With DFT (r2SCAN), we obtain for CoGe (Pnma) a formation energy of -0.10 eV per atom.

With r2SCAN+rVV10, we obtain for SrSnN2 (R-3m) a density of 6.80 g/cm³, an energy above competing phases of 61 meV/atom and a cohesive energy of 4.26 eV/atom.

With DFT (r2SCAN), we obtain for LuGa3O6 (R-3m) a volume of 11.1 Å³ per atom.

Calculations on InZr2SiN5 (P21/c) with DFT (r2SCAN) yield a volume of 12.3 Å³ per atom.

With DFT (r2SCAN), we obtain for Cu6ZnO8 (Fm-3m) a bulk modulus of 152 GPa.

With DFT (r2SCAN), we obtain for Zr5O3 (Imm2) a density of 6.85 g/cm³, an energy above competing phases of 27 meV/atom, a cohesive energy of 6.81 eV/atom and a states at Fermi level of 0.14 per eV per atom.

Calculations on beta″-Mg5Si6 (NM calculation) with DFT (r2SCAN) yield a density of 2.44 g/cm³, a cohesive energy of 3.25 eV/atom and a states at Fermi level of 0.318 per eV per atom.

Calculations on KSr2Ni2O6 (P-1) with r2SCAN+U yield a magnetic moment of 0.09 μB per atom.